[HSE06 + spin-orbit coupling] half-Heusler HfRhBi, holes: thermoelectric power at 600 K and a carrier density of 1e+18 cm⁻³ = 589 μV/K, thermoelectric power at 600 K and a carrier density of 1e+19 cm⁻³ = 393 μV/K, thermoelectric power at 600 K and a carrier density of 1e+20 cm⁻³ = 205 μV/K, thermoelectric power at 600 K and a carrier density of 1e+21 cm⁻³ = 73 μV/K
[r2SCAN and HSE06] CsO3 (P2_1/c, no. 14): largest ωLO among the polar modes = 1081 cm-1
[DFT (r2SCAN)] RbNdW2O8 (C2/c): electronic contribution to the dielectric constant = 4.01, ionic part of the relative permittivity = 7.69, index of refraction (n) = 2.00, refractive index anisotropy (Δn) = 0.044, reflectivity below the band gap = 0.112, clamped-ion polarisability = 20.2 Å³ per formula unit
[hybrid DFT (HSE06)] ScAuGe (F-43m): electronic contribution to the dielectric constant = 18.1, index of refraction (n) = 4.25, refractive index anisotropy (Δn) = 0.000, reflectivity below the band gap = 0.383, clamped-ion polarisability = 12.3 Å³ per formula unit
[DFT (r2SCAN)] YAgSe2 (P2_12_12_1, no. 19), calculated at 300 K: median mean free path Λ of thermal energy carriers = 23 nm, median group velocity vg of the heat carriers = 1.8 km s⁻¹, thermal-conductivity-weighted median phonon lifetime = 14 ps
[r2SCAN+rVV10] InAsS3 (Pnma, no. 62), calculated at 300 K: force from third-order IFCs as % of that from second-order IFCs at classical thermal displacements = 17, percentage of the inverse lifetime of heat-carrying phonons due to four-phonon collisions = 7, percentage of κ_lat carried by phonon coherences = 15
[r2SCAN + spin-orbit coupling] BaLaAgTe2S (Cmcm, no. 63): undoped Seebeck coefficient α at 600 K (scattering rate ∝ DOS) = -583 μV/K, undoped Seebeck coefficient α at 900 K (scattering rate ∝ DOS) = -462 μV/K
[DFT (r2SCAN)] GaAlN2 (P3m1, no. 156), calculated at 600 K: force from third-order IFCs as % of that from second-order IFCs at classical thermal displacements = 18, percentage of the inverse lifetime of heat-carrying phonons due to four-phonon collisions = 6, percentage of κ_lat carried by phonon coherences = 0.00